Computed values

Q: What does HSE06 give for SnCo2Sc (#221) (remark: doubtful: it includes the strain energy of another functional's geometry)?
A: The ΔEf is -0.30 eV atom⁻¹.

Task: estimate the PBEsol result for In3Zn2Ag4Au3 (#156).
Answer: ΔEf 0.01 eV atom⁻¹

Q: What does SevenNet-l3i5 (machine-learned potential) give for ErSH (#187)?
A: The ΔEf is -1.54 eV atom⁻¹.

Q: What does PBEsol give for AlCoRhMn (#216)?
A: The ΔEf is -0.46 eV atom⁻¹.

Q: What does PBEsol give for strontium arsenide (#43)?
A: The ΔEf is -1.01 eV atom⁻¹.
Experimentally, Sr3As2 (phase not stated) has a formation enthalpy of -147.3 kcal/mol, or -1.278 eV/atom (298 K).

Task: estimate the MACE-MPA-0 (machine-learned potential) result for Ga2AuCoLa (#129).
Answer: ΔEf -0.54 eV atom⁻¹

Q: What does LDA give for Mo3Se4Te2 (#156) (remark: doubtful: it includes the strain energy of another functional's geometry)?
A: The ΔEf is -0.55 eV atom⁻¹.

Task: estimate the r2SCAN+SOC result for Zr4Ti2MoBi (Amm2).
Answer: ΔEf -0.04 eV atom⁻¹